{"formula": "interface between amorphous Ta₀.₉La₀.₁O₂.₄ and 4H-SiC", "xc": "dielectric-dependent PBE0", "remark": "a learned potential made the glass", "calculated band gap of the dielectric [eV]": 5.574}